Computed values

At the r²SCAN level, an O atom (bonded to 1 In, 2 Ga and 1 Zn; 2.44 Å from the defect) at interstitial H (charge -1; as H on metal; nearest metals Ga at 1.7 Å, Zn at 1.9 Å, Ga at 2.4 Å, Ga at 2.6 Å and Ga at 3.2 Å) in a-InGaZnO₄ cooled at a rate of 3 × 10¹² K/s (remark: not checked against measurements; a learned potential made the glass; usually not the lowest form at this charge; without the cell's charged background, about 0.2 eV higher per unit of positive charge; with the core hole its sign may differ) shows an initial-state O 1s core-level shift (CLS) from the mean O binding energy in the defect-free film of 0.71 eV and an O 1s BE shift (initial state only, same atom, defective minus pristine) of -0.15 eV.